Relaxed structures from a DFT study of these cases:
- C on Si's site with added H near the interface of pseudomorphic Si0.75Ge0.25 on Si(001)
- C on Si's site near the interface of pseudomorphic Si0.75Ge0.25 on Si(001)

They can include metastable forms and reference structures, such as a clean host or a free molecule. Learned potentials proposed many of the starting structures, and made any amorphous part.

A periodic cell (CGe30HSi209, charge -1), relaxed in r2SCAN:
241
Lattice="12.174 0 0 0 12.174 0 0 0 32.9198" pbc="T T T"
Si 7.926 0.6 0.7
Si 11.573 1.858 0.702
Si 3.048 3.035 0.719
Si 6.689 4.289 0.7
Ge 10.354 5.481 0.724
Si 1.84 6.692 0.72
Si 5.478 7.929 0.716
Ge 9.129 9.139 0.725
Ge 0.637 10.314 0.701
Si 4.279 11.568 0.723
Ge 0.028 0.033 2.1
Si 3.675 1.22 2.091
Ge 7.325 2.447 2.095
Si 10.986 3.641 2.115
Si 2.424 4.857 2.071
Si 6.121 6.113 2.067
Si 9.766 7.316 2.132
Si 1.249 8.491 2.123
Si 4.872 9.744 2.1
Si 8.491 10.983 2.106
Si 1.882 0.615 3.48
Si 5.485 1.802 3.476
Si 9.181 3.038 3.487
Si 0.624 4.282 3.471
Ge 4.266 5.504 3.453
Si 7.927 6.716 3.452
Si 11.601 7.904 3.489
Si 3.059 9.149 3.489
Si 6.687 10.359 3.477
Ge 10.329 11.572 3.518
Si 7.319 8.525 4.807
Si 6.105 0.009 4.86
Si 9.743 1.257 4.907
Ge 1.238 2.442 4.879
Ge 4.892 3.634 4.892
Ge 8.554 4.884 4.869
Si 0.032 6.087 4.867
Si 3.636 7.329 4.859
Si 11.011 9.717 4.855
Si 2.491 10.992 4.856
Si 7.907 0.657 6.235
Si 1.849 6.69 6.244
Ge 5.504 7.895 6.225
Ge 9.165 9.091 6.215
Si 4.284 11.64 6.242
Si 11.567 1.83 6.279
Si 3.056 3.057 6.301
Si 6.728 4.263 6.281
Si 10.411 5.473 6.259
Ge 0.66 10.365 6.266
Si 7.32 2.45 7.645
Si 10.998 3.658 7.641
Si 2.457 4.884 7.638
Si 6.112 6.066 7.646
Si 9.76 7.259 7.625
Si 1.268 8.493 7.635
Ge 4.903 9.796 7.624
Ge 8.574 10.996 7.616
Si 0.034 0.041 7.666
Si 3.697 1.263 7.672
Si 1.869 0.636 9.021
Si 9.166 3.032 8.985
Si 0.646 4.266 9.015
Si 4.287 5.451 9.005
Si 7.946 6.672 8.982
Ge 11.59 7.916 9.023
Si 6.74 10.398 8.993
Si 10.401 11.591 9.04
Si 5.51 1.918 9.061
Ge 3.078 9.11 9.078
Si 8.528 4.835 10.335
Ge 6.128 0.041 10.398
Si 9.744 1.23 10.383
Si 1.286 2.461 10.388
Si 0.075 6.076 10.402
Ge 7.32 8.553 10.355
Si 10.978 9.774 10.417
Si 2.412 10.978 10.396
Si 4.913 3.735 10.482
Ge 3.753 7.217 10.51
Ge 10.354 5.531 11.731
Si 7.933 0.716 11.804
Ge 11.603 1.812 11.758
Si 3.067 3.066 11.805
Si 6.734 4.503 11.843
Si 1.851 6.632 11.833
Si 9.151 9.194 11.771
Si 0.631 10.338 11.78
Ge 4.263 11.502 11.793
Si 5.68 7.688 11.886
H 7.719 6.598 11.951
C 6.855 6.309 12.581
Si 7.272 2.572 13.144
Si 1.271 8.513 13.125
Si 8.517 11.016 13.143
Si 3.635 1.204 13.153
Ge 10.947 3.672 13.184
Si 2.495 4.859 13.242
Si 9.732 7.369 13.154
Ge 4.927 9.582 13.201
Si 0.015 12.135 13.165
Si 7.77 6.654 14.279
Si 1.831 0.566 14.52
Si 9.077 3.074 14.535
Si 0.641 4.253 14.523
Si 4.386 5.529 14.467
Ge 11.585 7.951 14.511
Si 6.727 10.366 14.546
Si 10.346 11.559 14.511
Ge 5.454 1.868 14.551
Si 3.036 9.062 14.575
Si 8.401 4.916 15.809
Si 7.243 8.444 15.794
Ge 9.696 1.217 15.902
Ge 1.21 2.409 15.917
Si 4.787 3.731 15.903
Ge 12.165 6.061 15.928
Si 3.609 7.209 15.899
Si 10.925 9.762 15.911
Si 2.421 10.92 15.89
Si 6.059 12.161 15.909
Si 6.641 4.261 17.24
Si 10.24 5.48 17.22
Si 5.433 7.896 17.224
Si 9.072 9.072 17.2
Si 7.855 0.586 17.29
Si 11.532 1.822 17.302
Si 3.049 3.038 17.304
Si 1.821 6.699 17.317
Si 0.584 10.35 17.267
Si 4.231 11.549 17.264
Si 3.628 1.198 18.642
Si 7.266 2.441 18.618
Si 10.892 3.666 18.609
Si 6.06 6.089 18.612
Si 9.702 7.296 18.615
Si 1.183 8.526 18.645
Si 4.845 9.716 18.612
Si 8.478 10.906 18.599
Si 12.147 12.164 18.642
Si 2.407 4.858 18.655
Si 1.801 0.598 20.002
Si 5.454 1.819 19.994
Si 9.091 3.034 19.988
Si 0.558 4.263 19.982
Si 4.243 5.476 19.995
Si 7.88 6.692 19.985
Si 11.526 7.909 19.989
Si 3.02 9.128 19.991
Si 6.664 10.328 19.985
Si 10.307 11.533 19.973
Si 9.708 1.198 21.337
Si 1.18 2.434 21.346
Si 8.494 4.865 21.35
Si 6.07 12.164 21.348
Si 4.848 3.648 21.355
Si 12.144 6.086 21.353
Si 3.63 7.301 21.355
Si 7.278 8.512 21.357
Si 10.922 9.728 21.357
Si 2.414 10.948 21.361
Si 7.892 0.598 22.714
Si 11.535 1.812 22.706
Si 3.014 3.044 22.708
Si 6.674 4.255 22.718
Si 10.321 5.472 22.715
Si 1.802 6.692 22.713
Si 5.455 7.908 22.72
Si 9.102 9.123 22.723
Si 0.583 10.337 22.715
Si 4.243 11.562 22.715
Si 3.632 1.219 24.072
Si 7.289 2.428 24.077
Si 10.935 3.643 24.073
Si 2.415 4.868 24.077
Si 6.069 6.082 24.081
Si 9.72 7.297 24.082
Si 1.197 8.516 24.081
Si 4.854 9.738 24.08
Si 8.504 10.952 24.085
Si 12.154 12.168 24.076
Si 1.81 0.608 25.437
Si 5.461 1.824 25.437
Si 9.115 3.037 25.442
Si 0.59 4.256 25.438
Si 4.243 5.474 25.44
Si 7.897 6.69 25.445
Si 11.548 7.907 25.444
Si 3.027 9.13 25.439
Si 6.679 10.345 25.446
Si 10.333 11.562 25.445
Si 6.073 0 26.805
Si 9.73 1.216 26.81
Si 1.208 2.435 26.804
Si 4.859 3.65 26.802
Si 8.51 4.863 26.807
Si 12.161 6.082 26.806
Si 3.641 7.304 26.8
Si 7.296 8.519 26.806
Si 10.947 9.737 26.807
Si 2.425 10.958 26.802
Si 7.901 0.608 28.168
Si 11.56 1.828 28.172
Si 3.038 3.043 28.167
Si 6.684 4.256 28.169
Si 10.337 5.472 28.169
Si 1.819 6.696 28.165
Si 5.47 7.909 28.163
Si 9.123 9.13 28.17
Si 0.603 10.348 28.166
Si 4.25 11.566 28.169
Si 0.004 0.002 29.53
Si 3.651 1.222 29.535
Si 7.298 2.432 29.535
Si 10.955 3.654 29.541
Si 2.436 4.873 29.529
Si 6.077 6.085 29.529
Si 9.732 7.301 29.528
Si 1.219 8.525 29.529
Si 4.87 9.736 29.523
Si 8.519 10.96 29.533
Si 1.829 0.611 30.898
Si 5.476 1.827 30.906
Si 9.125 3.041 30.898
Si 0.617 4.267 30.897
Si 4.257 5.481 30.902
Si 7.903 6.697 30.889
Si 11.564 7.91 30.882
Si 3.054 9.127 30.892
Si 6.692 10.35 30.892
Si 10.352 11.574 30.89
Si 8.503 4.87 32.247
Si 10.959 9.739 32.229
Si 2.479 10.964 32.247
Si 9.749 1.221 32.267
Si 1.227 2.441 32.261
Si 4.864 3.656 32.27
Si 0.027 6.103 32.254
Si 3.657 7.308 32.272
Si 7.282 8.519 32.25
Si 6.095 12.172 32.267

A periodic cell (CGe30HSi209, charge -1), relaxed in r2SCAN:
241
Lattice="12.174 0 0 0 12.174 0 0 0 32.9198" pbc="T T T"
Si 7.916 0.598 0.704
Si 11.564 1.854 0.71
Si 3.038 3.034 0.726
Si 6.681 4.286 0.704
Ge 10.343 5.473 0.734
Si 1.829 6.689 0.727
Si 5.469 7.928 0.721
Ge 9.12 9.136 0.73
Ge 0.627 10.312 0.709
Si 4.267 11.568 0.73
Ge 0.013 0.028 2.111
Si 3.658 1.218 2.103
Ge 7.31 2.442 2.102
Si 10.966 3.63 2.131
Si 2.407 4.853 2.08
Si 6.106 6.109 2.072
Si 9.751 7.311 2.139
Si 1.232 8.486 2.132
Si 4.858 9.742 2.106
Si 8.475 10.979 2.111
Si 1.862 0.616 3.497
Si 5.47 1.798 3.486
Si 9.158 3.023 3.507
Si 0.604 4.277 3.484
Ge 4.249 5.499 3.459
Si 7.911 6.71 3.459
Si 11.58 7.897 3.5
Si 3.043 9.147 3.494
Si 6.67 10.355 3.486
Ge 10.31 11.569 3.527
Si 7.296 8.517 4.816
Si 6.088 0.004 4.872
Si 9.71 1.236 4.934
Ge 1.205 2.441 4.902
Ge 4.871 3.628 4.899
Ge 8.529 4.878 4.88
Si 0.005 6.08 4.883
Si 3.615 7.324 4.863
Si 10.982 9.711 4.862
Si 2.477 10.988 4.865
Si 1.828 6.684 6.249
Ge 5.481 7.883 6.233
Ge 9.136 9.085 6.229
Si 7.876 0.627 6.277
Si 11.524 1.835 6.306
Si 3.035 3.052 6.311
Si 6.704 4.255 6.294
Si 10.38 5.467 6.278
Ge 0.634 10.367 6.261
Si 4.271 11.635 6.256
Si 2.442 4.881 7.648
Si 9.721 7.255 7.642
Si 1.234 8.495 7.625
Ge 4.887 9.784 7.633
Si 0.001 0.034 7.668
Si 3.679 1.259 7.683
Si 7.292 2.442 7.66
Si 10.937 3.66 7.683
Si 6.075 6.054 7.661
Ge 8.519 10.95 7.673
Si 1.839 0.632 9.015
Si 0.621 4.263 9.011
Si 4.268 5.424 9.035
Si 7.906 6.655 9
Ge 11.56 7.921 9.015
Si 10.371 11.589 9.045
Si 5.488 1.925 9.076
Si 9.088 3.059 9.05
Ge 3.041 9.121 9.058
Si 6.69 10.31 9.08
Ge 6.112 0.032 10.392
Si 9.72 1.229 10.39
Si 1.264 2.457 10.381
Si 8.446 4.883 10.423
Si 0.044 6.077 10.38
Si 10.947 9.77 10.418
Si 2.384 10.979 10.393
Si 4.974 3.746 10.533
Ge 3.714 7.238 10.478
Ge 7.27 8.432 10.484
Ge 10.34 5.54 11.713
Si 7.923 0.677 11.802
Ge 11.588 1.815 11.756
Si 3.078 3.056 11.754
Si 1.815 6.665 11.791
Si 9.13 9.184 11.784
Si 0.602 10.339 11.777
Ge 4.238 11.531 11.779
Si 5.532 7.63 12.009
Si 6.76 4.592 12.101
Si 3.626 1.224 13.144
Si 7.306 2.52 13.148
Si 2.525 4.88 13.142
H 8.093 5.102 13.129
Si 9.625 7.333 13.119
Si 1.208 8.506 13.126
Ge 10.968 3.693 13.174
C 5.973 6.123 13.165
Ge 4.889 9.634 13.192
Si 8.501 10.998 13.156
Si 0.003 12.139 13.162
Si 7.679 6.45 14.187
Si 4.479 5.588 14.322
Si 1.83 0.577 14.507
Ge 5.485 1.822 14.525
Si 9.108 3.062 14.547
Si 0.692 4.278 14.506
Ge 11.496 7.932 14.497
Si 2.998 9.103 14.548
Si 10.344 11.548 14.51
Si 6.722 10.328 14.559
Si 4.912 3.753 15.822
Si 8.46 4.901 15.843
Si 3.702 7.274 15.836
Si 7.288 8.38 15.753
Ge 9.731 1.211 15.902
Ge 1.236 2.427 15.898
Ge 0.01 6.073 15.908
Si 10.925 9.758 15.911
Si 2.422 10.944 15.89
Si 6.084 12.139 15.91
Si 3.105 3.102 17.224
Si 10.287 5.48 17.238
Si 1.887 6.691 17.244
Si 5.494 7.927 17.218
Si 9.071 9.073 17.189
Si 7.882 0.585 17.285
Si 11.565 1.829 17.297
Si 6.699 4.27 17.257
Si 0.594 10.354 17.255
Si 4.249 11.555 17.256
Si 3.671 1.244 18.589
Si 7.293 2.435 18.62
Si 10.927 3.665 18.614
Si 2.445 4.875 18.625
Si 6.081 6.103 18.605
Si 9.731 7.308 18.607
Si 1.239 8.521 18.599
Si 4.867 9.728 18.611
Si 8.502 10.907 18.593
Si 0 12.171 18.635
Si 1.84 0.628 19.966
Si 5.477 1.827 19.987
Si 9.118 3.038 19.985
Si 0.598 4.27 19.966
Si 4.268 5.487 19.985
Si 7.908 6.698 19.976
Si 11.573 7.908 19.957
Si 3.046 9.135 19.981
Si 6.687 10.337 19.981
Si 10.331 11.541 19.965
Si 9.729 1.201 21.334
Si 1.21 2.443 21.334
Si 4.868 3.656 21.347
Si 8.514 4.87 21.343
Si 12.173 6.091 21.337
Si 3.65 7.309 21.349
Si 7.301 8.517 21.349
Si 10.961 9.73 21.334
Si 2.442 10.97 21.335
Si 6.086 12.169 21.343
Si 7.91 0.604 22.709
Si 11.559 1.82 22.696
Si 3.036 3.05 22.704
Si 6.693 4.261 22.712
Si 10.345 5.479 22.702
Si 1.822 6.699 22.707
Si 5.476 7.913 22.714
Si 9.134 9.126 22.704
Si 0.611 10.355 22.697
Si 4.262 11.567 22.709
Si 12.172 0.001 24.068
Si 3.648 1.222 24.069
Si 7.303 2.432 24.073
Si 10.953 3.649 24.064
Si 2.43 4.873 24.072
Si 6.084 6.086 24.077
Si 9.739 7.302 24.072
Si 1.216 8.529 24.067
Si 4.869 9.741 24.075
Si 8.524 10.953 24.072
Si 1.823 0.612 25.434
Si 5.475 1.826 25.434
Si 9.13 3.042 25.435
Si 0.604 4.261 25.434
Si 4.257 5.478 25.438
Si 7.913 6.694 25.438
Si 11.564 7.916 25.434
Si 3.041 9.133 25.436
Si 6.696 10.347 25.437
Si 10.348 11.567 25.437
Si 6.084 0 26.8
Si 9.739 1.219 26.805
Si 1.216 2.438 26.802
Si 4.867 3.651 26.801
Si 8.519 4.866 26.802
Si 12.171 6.088 26.8
Si 3.649 7.306 26.799
Si 7.305 8.521 26.802
Si 10.956 9.741 26.802
Si 2.433 10.96 26.8
Si 7.908 0.61 28.166
Si 11.566 1.83 28.17
Si 3.043 3.045 28.167
Si 6.691 4.258 28.168
Si 10.344 5.476 28.166
Si 1.825 6.698 28.165
Si 5.477 7.911 28.161
Si 9.13 9.133 28.168
Si 0.609 10.35 28.165
Si 4.258 11.567 28.167
Si 0.004 0.002 29.53
Si 3.651 1.221 29.535
Si 7.299 2.432 29.535
Si 10.956 3.655 29.54
Si 2.435 4.873 29.53
Si 6.078 6.085 29.53
Si 9.733 7.302 29.528
Si 1.219 8.524 29.531
Si 4.871 9.736 29.524
Si 8.52 10.961 29.534
Si 1.827 0.61 30.901
Si 5.474 1.827 30.908
Si 9.125 3.04 30.899
Si 0.616 4.266 30.9
Si 4.255 5.481 30.904
Si 7.902 6.697 30.891
Si 11.562 7.908 30.887
Si 3.052 9.127 30.895
Si 6.69 10.351 30.894
Si 10.351 11.574 30.892
Si 8.496 4.867 32.25
Si 10.952 9.737 32.233
Si 9.743 1.219 32.271
Si 1.219 2.438 32.267
Si 4.857 3.654 32.274
Si 0.018 6.098 32.26
Si 3.649 7.306 32.277
Si 7.275 8.517 32.253
Si 2.471 10.961 32.252
Si 6.086 12.172 32.271

A periodic cell (CGe30HSi209, net moment 1 μB), relaxed in r2SCAN:
241
Lattice="12.174 0 0 0 12.174 0 0 0 32.9198" pbc="T T T"
Si 7.907 0.613 0.692
Si 11.559 1.865 0.7
Si 3.033 3.046 0.718
Si 6.676 4.3 0.695
Ge 10.342 5.49 0.718
Si 1.827 6.699 0.721
Si 5.466 7.939 0.716
Ge 9.117 9.148 0.723
Ge 0.624 10.322 0.702
Si 4.262 11.579 0.727
Ge 0.005 0.04 2.099
Si 3.648 1.233 2.093
Ge 7.305 2.46 2.088
Si 10.967 3.65 2.109
Si 2.402 4.863 2.073
Si 6.102 6.122 2.064
Si 9.748 7.322 2.127
Si 1.229 8.497 2.123
Si 4.853 9.754 2.1
Si 8.463 10.996 2.094
Ge 4.244 5.516 3.449
Si 7.906 6.729 3.447
Si 1.849 0.636 3.485
Si 5.462 1.821 3.469
Si 9.158 3.057 3.478
Si 0.596 4.291 3.473
Si 11.576 7.91 3.488
Si 3.036 9.162 3.486
Si 6.665 10.375 3.476
Ge 10.291 11.592 3.504
Si 7.291 8.536 4.803
Si 10.955 9.73 4.829
Si 2.462 11.009 4.845
Si 6.083 0.033 4.851
Si 9.716 1.279 4.896
Ge 1.192 2.458 4.898
Ge 4.863 3.647 4.89
Ge 8.525 4.899 4.865
Si 12.172 6.091 4.872
Si 3.606 7.338 4.854
Si 7.884 0.691 6.224
Si 1.817 6.701 6.239
Ge 5.474 7.908 6.216
Ge 9.128 9.098 6.22
Ge 0.595 10.403 6.215
Si 4.26 11.665 6.225
Si 11.506 1.86 6.304
Si 3.025 3.073 6.3
Si 6.699 4.279 6.278
Si 10.371 5.485 6.268
Si 7.296 2.476 7.647
Si 2.427 4.895 7.645
Si 6.072 6.078 7.642
Si 9.711 7.261 7.642
Si 1.172 8.531 7.561
Ge 4.875 9.819 7.596
Ge 8.548 11.027 7.591
Si 12.162 0.052 7.655
Si 3.668 1.278 7.667
Si 10.918 3.685 7.688
Si 1.827 0.656 8.999
Si 5.49 1.939 9.049
Si 0.605 4.283 9.014
Si 4.263 5.464 9.015
Si 7.891 6.66 9.005
Ge 11.551 7.93 9.015
Ge 2.964 9.195 8.956
Si 6.715 10.429 8.962
Si 10.366 11.597 9.038
Si 9.072 3.084 9.071
Ge 3.596 7.317 10.348
Ge 7.34 8.584 10.311
Ge 6.113 0.063 10.383
Si 9.723 1.235 10.386
Si 1.248 2.471 10.371
Si 0.033 6.089 10.399
Si 10.936 9.769 10.424
Si 2.364 11.006 10.376
Si 4.907 3.739 10.5
Si 8.409 4.893 10.479
Si 5.401 8.173 11.557
Ge 10.331 5.51 11.743
Si 7.946 0.641 11.798
Ge 11.593 1.803 11.757
Si 3.042 3.078 11.765
Si 1.823 6.68 11.805
Si 9.119 9.152 11.792
Si 0.598 10.343 11.771
Ge 4.203 11.632 11.754
Si 6.65 4.389 12.043
H 5.909 6.605 12.79
Si 9.574 7.276 13.144
Si 1.19 8.508 13.127
Si 3.615 1.273 13.158
Si 7.346 2.45 13.172
Ge 11.007 3.672 13.189
Si 2.578 4.903 13.159
Ge 4.838 9.769 13.179
Si 8.516 10.968 13.158
Si 0.01 12.132 13.166
C 6.204 5.725 13.428
Si 4.55 5.42 14.444
Si 7.711 6.483 14.438
Si 1.839 0.557 14.516
Ge 5.501 1.782 14.547
Si 0.735 4.27 14.516
Ge 11.478 7.899 14.497
Si 3.004 9.064 14.539
Si 6.723 10.309 14.543
Si 10.355 11.528 14.517
Si 9.147 3.038 14.559
Si 3.748 7.227 15.823
Si 7.275 8.404 15.821
Ge 9.741 1.182 15.921
Ge 1.248 2.404 15.912
Si 4.911 3.637 15.93
Si 8.518 4.837 15.912
Ge 0.03 6.053 15.915
Si 10.937 9.735 15.913
Si 2.437 10.909 15.892
Si 6.093 12.097 15.93
Si 1.918 6.666 17.239
Si 9.101 9.058 17.216
Si 7.889 0.559 17.3
Si 11.577 1.804 17.31
Si 3.092 3.034 17.29
Si 6.72 4.224 17.3
Si 10.337 5.443 17.278
Si 5.487 7.893 17.259
Si 0.609 10.325 17.259
Si 4.253 11.522 17.271
Si 3.672 1.189 18.633
Si 10.953 3.629 18.649
Si 2.456 4.852 18.641
Si 6.098 6.067 18.632
Si 9.746 7.278 18.624
Si 1.258 8.492 18.601
Si 4.873 9.707 18.636
Si 8.511 10.887 18.615
Si 0.012 12.141 18.642
Si 7.311 2.395 18.658
Si 1.839 0.588 19.995
Si 5.484 1.796 20.012
Si 9.136 3.011 20.012
Si 0.617 4.247 19.992
Si 4.277 5.461 20.004
Si 7.922 6.676 19.996
Si 11.591 7.885 19.965
Si 3.051 9.109 19.999
Si 6.696 10.315 20.001
Si 10.345 11.519 19.977
Si 10.974 9.707 21.343
Si 9.744 1.175 21.354
Si 1.224 2.417 21.353
Si 4.876 3.631 21.364
Si 8.525 4.848 21.36
Si 0.008 6.071 21.353
Si 3.659 7.286 21.363
Si 7.311 8.496 21.364
Si 2.446 10.938 21.36
Si 6.096 12.145 21.366
Si 7.921 0.585 22.724
Si 11.57 1.803 22.713
Si 3.045 3.029 22.721
Si 6.701 4.243 22.725
Si 10.354 5.463 22.716
Si 1.829 6.682 22.721
Si 5.483 7.896 22.726
Si 9.144 9.109 22.714
Si 0.614 10.332 22.715
Si 4.268 11.547 22.726
Si 3.656 1.204 24.082
Si 7.311 2.416 24.083
Si 10.96 3.634 24.076
Si 2.436 4.856 24.083
Si 6.09 6.07 24.087
Si 9.745 7.287 24.082
Si 1.221 8.51 24.082
Si 4.875 9.723 24.087
Si 8.533 10.936 24.084
Si 0.006 12.158 24.081
Si 1.829 0.601 25.444
Si 5.481 1.815 25.443
Si 9.134 3.032 25.444
Si 0.608 4.251 25.443
Si 4.261 5.468 25.445
Si 7.917 6.684 25.446
Si 11.568 7.904 25.445
Si 3.045 9.122 25.445
Si 6.702 10.335 25.445
Si 10.353 11.556 25.447
Si 9.743 1.211 26.811
Si 1.219 2.429 26.808
Si 4.871 3.642 26.806
Si 8.523 4.858 26.808
Si 0 6.079 26.808
Si 3.652 7.297 26.805
Si 7.309 8.511 26.808
Si 10.96 9.732 26.809
Si 2.438 10.951 26.806
Si 6.089 12.164 26.806
Si 7.91 0.606 28.169
Si 11.568 1.827 28.174
Si 3.045 3.042 28.169
Si 6.693 4.255 28.17
Si 10.345 5.473 28.17
Si 1.826 6.695 28.168
Si 5.479 7.907 28.164
Si 9.131 9.13 28.172
Si 0.612 10.347 28.169
Si 4.261 11.563 28.171
Si 0.005 0.001 29.531
Si 3.651 1.22 29.534
Si 7.298 2.431 29.535
Si 10.957 3.654 29.54
Si 2.437 4.872 29.53
Si 6.079 6.083 29.53
Si 9.734 7.301 29.529
Si 1.221 8.524 29.531
Si 4.872 9.734 29.526
Si 8.52 10.959 29.535
Si 1.826 0.614 30.898
Si 5.471 1.832 30.904
Si 9.123 3.045 30.895
Si 0.614 4.271 30.896
Si 4.254 5.486 30.902
Si 7.901 6.702 30.888
Si 11.563 7.914 30.883
Si 3.051 9.13 30.894
Si 6.688 10.355 30.894
Si 10.35 11.578 30.89
Si 8.494 4.874 32.243
Si 7.274 8.523 32.25
Si 10.951 9.742 32.229
Si 2.469 10.967 32.249
Si 6.079 0.005 32.264
Si 9.739 1.225 32.264
Si 1.217 2.444 32.26
Si 4.854 3.661 32.269
Si 0.019 6.107 32.252
Si 3.648 7.311 32.274
